Calculated properties

| Compound | Space group | Theory | Density of electronic states at εF [per eV per atom] |
|---|---|---|---|
| PuAg3Cl8 | #12 | r2SCAN+rVV10 | 0.56 |
| CaCuGe | P63/mmc | r2SCAN meta-GGA | 0.49 |